Computed values

At the r2SCAN meta-GGA level, the As-H pair (As$_{Ge}$–H$_{i}$) in Ge (expt. lattice, Q = 0) shows a net Bader charge of one germanium atom located 0.7 Å from the centre of the defect of 0.27 e, a mean Bader charge on 3 Ge atoms at 2.6 Å from the defect centre of 0.01 e, a 3-atom average QTAIM charge for the lower-valued of 2 kinds of Ge site 4.0 Å from the defect centre of 0.04 e, a q$_{Bader}$(Ge) at 4.0 Å from the defect centre (mean of 3 atoms, higher-valued of 2 distinct sets there) of 0.11 e, a mean Bader charge on 4 Ge atoms at 4.7 Å from the defect centre of 0.01 e and a net Bader charge of one germanium atom located 6.2 Å from the centre of the defect of -0.01 e.